Simulation summary

ωB97X-D3(BJ) gives the complex of WO₂(CH₃)Cl with In(CH₃)₂Cl formed when WO₂Cl₂ and In(CH₃)₃ exchange ligands in the gas phase (spin-zero state) an In–Cl distance (bond formed in the reaction) of 2.56 Å and a Mayer bond order for the indium–chlorine bond established in the course of the reaction of 0.47.